Calculated properties

At the rVV10 level, a sheet of ZrBrCl (space group P21/m) (1 layer) (remark: doubtful) shows a CBM effective mass of 0.57 m₀.
According to r2SCAN meta-GGA, Sb_Ta^{×} in GaSbTa6 (space group Pm-3, No. 200) (periodic cell with 32 atoms) has a density of states within about 0.4 eV of the Fermi energy of 0.699 states/eV per atom.
At the DFT-LDA level, ZnCdHg6S4Te2Se2 (space group Cm) shows a theoretical energy gap of 0.00 eV.
According to N12-SX, a (010) slab of ordered Sc2S2.5Se0.5 (space group C2/m, No. 12) (3.7-Å-thick slab) has a conduction band minimum below the vacuum level of 3.93 eV.
At the rigid-ion Morse (force field) level, distrontium stannate (space group Fddd, No. 70) shows a V/N of 18.3 Å³ per atom.
At the r2SCAN meta-GGA level, Va_Ag^{×} (site 3 of 3) in Ag5Pd2 (space group C2/m, No. 12) (periodic cell with 28 atoms) shows a density of states within about 0.4 eV of the Fermi energy of 0.260 states/eV per atom.
According to DFT (PBEsol), Pb substituting for Ir in NbIr3 (space group Pm-3m) (1 in 24) has an energy of substitution of 3.00 eV.
At the HSE06@PBE level, an isolated sheet of S4Se2Sn3 shows a conduction band minimum below the vacuum level of 4.87 eV.
At the HSE06 hybrid DFT level, F_O (site 7 of 9) in La4LuO9Sc (space group Cm, No. 8) (sublattice concentration 1/18) shows a theoretical width of the largest electronic gap close to E_F of 4.078 eV, a theoretical occupied-unoccupied gap of 0.914 eV, a total magnetic moment per cell of 1 Bohr magnetons and a max. atomic spin moment m_s of 0.234 Bohr magnetons.
At the rVV10 level, an isolated sheet of ordered NbMoS1.5Se2.5 (space group Cm, No. 8) (1L nanosheet) (remark: doubtful) shows a conduction band minimum below the vacuum level of 5.72 eV.
At the r2SCAN meta-GGA level, Pt_Ge^{×} (site 2 of 3) in Ge4InPt3Sr2 (space group P-4m2, No. 115) (periodic cell with 30 atoms) shows a mean outward NN displacement Δr around the defect of 0.115 Å and a max. displacement of host atoms of 0.119 Å.
At the PBEsol+D3(BJ) level, ordered GaSe0.75S0.25 (space group C2/m, No. 12) (remark: doubtful: it includes the strain energy of another functional's geometry) shows an E_form of -0.56 eV atom⁻¹.
At the DFT-LDA level, Au_Hf^{×} in AlAuHf (space group P-6m2, No. 187) (36-atom cell, chemical potentials of the pure elements) (remark: doubtful: it includes the strain energy of another functional's geometry) shows a formation energy E_f of 1.34 eV.
According to HSE06+D3(BJ), ordered Si0.75Ge0.25S2 (space group P1, No. 1) has a CBM effective mass of 0.96 m₀.
At the SOGGA11 level, Ca6SeTe5 (space group C2/m, No. 12) shows a bulk modulus of 38 GPa.
According to DD-r2SCANH, Bi substituting for Hg (site 2 of 2) in MgHgZnS3 (space group P3m1) (1 in 8) (remark: doubtful: a missing or small moment may come from starting with too little spin, or none) has a theoretical width of the largest electronic gap close to E_F of 1.702 eV, a theoretical occupied-unoccupied gap of 0.000 eV, a total magnetic moment per cell of 0.000 Bohr magnetons and a max. atomic spin moment m_s of 0.000 Bohr magnetons.